When a single W adatom on the W/Ta(110) surface alloy with 25% W in the top layer is calculated with r2SCAN+rVV10 (remark: the added element's arrangement is assumed), the nearest Ta neighbor distance in the transition-state geometry of the most favorable hop is 2.42 Å, the adatom height at the transition state of the easiest hop, relative to the clean surface's outermost atom is 1.81 Å, the Bader partial charge at the lowest-barrier hop's transition state is -0.49 e and the unsigned Hirshfeld spin moment of the adatom in the transition state for the easiest hop is 0.42 Bohr magnetons.